Calculations on SiTeY2 (R-3m, rhombohedral) with r²SCAN+rVV10 yield a net spin moment of 0.00 μ_B/atom. Calculations on Al2NbTi3 (P-3m1, trigonal) with GGA-PBEsol yield a net spin moment of 0.00 μ_B/atom.